rs-AlN with 4.17 cation% Zn and 4.17 cation% Sn, zero external stress, random alloy modelled by one Al44Zn2Sn2N48 SQS by r²SCAN+rVV10 → average AIM (Bader) charge of Al 2.54 e, average AIM (Bader) charge of Sn 2.31 e, average AIM (Bader) charge of Zn 1.21 e, average AIM (Bader) charge of N -2.48 e
AlN in the flat-layer P6_3/mmc-type hexagonal structure (planarity imposed), with Mg on 16.7% and Hf on 16.7% of cation sites, εxx = εyy = +2% referred to the wurtzite phase's (0001) plane, one SQS realization, Al32Mg8Hf8N48 by r²SCAN+rVV10 → average AIM (Bader) charge of Al 2.52 e, average AIM (Bader) charge of Mg 1.70 e, average AIM (Bader) charge of Hf 2.32 e, average AIM (Bader) charge of N -2.35 e
AlN in the flat-layer P6_3/mmc-type hexagonal structure (planarity imposed), with In on 8.33% and Gd on 8.33% of cation sites, zero external stress, random alloy modelled by one Al40In4Gd4N48 SQS by r²SCAN+rVV10 → average AIM (Bader) charge of Al 2.51 e, average AIM (Bader) charge of In 1.64 e, average AIM (Bader) charge of Gd 1.86 e, average AIM (Bader) charge of N -2.38 e
ZB Al0.67Sc0.33N:Hf,C (2.08% of cations replaced by Hf, 2.08% of anions by C), zero external stress, random alloy modelled by one Al31Sc16HfCN47 SQS by r²SCAN+rVV10 → average AIM (Bader) charge of Al 2.48 e, average AIM (Bader) charge of Sc 1.87 e, average AIM (Bader) charge of Hf 2.14 e, average AIM (Bader) charge of N -2.26 e, average AIM (Bader) charge of C -2.65 e